Formula	Space group	Method	Result
Hf2ZrNi4Bi2Sb2	I-42m	r2SCAN	field gradient Vzz (Hf) 2.14 ×10²¹ V/m²; field gradient's asymmetry (Hf) 0.00; quadrupole coupling size (Hf) 174 MHz; highest NQR line (Hf) 37.3 MHz; field gradient Vzz (Zr) -1.63 ×10²¹ V/m²; field gradient's asymmetry (Zr) 0.00
Sn₂NiHf₆	P6̄2m, hexagonal	r2SCAN	mean Bader charge (Hf) 0.93 e; mean Bader charge (Ni) -2.17 e; mean Bader charge (Sn) -1.69 e